Computed values

rev-vdW-DF2 gives rock-salt TiN (space group Fm-3m) (-0.75% uniaxial strain along [111]) a density of states within about 0.2 eV of the Fermi energy of 0.419 states/eV per atom, a mean Fermi speed of 7.052 10⁵ m/s, an E_strained − E_unstrained of 0.677 meV per atom and a σ_uniaxial (tensile > 0) of -3.145 GPa.